DFT results

HSE06 hybrid DFT gives La2CuTi2O8 (Cmmm) a formation energy from the elements of -2.91 eV/atom.